First-principles data

GeScSiV (space group Pmc2₁, No. 26), (100) biaxial strain, ε = -2.4%
functional: SCAN
remark: doubtful
density of states within about 0.2 eV of the Fermi level: 0.319 states/eV per atom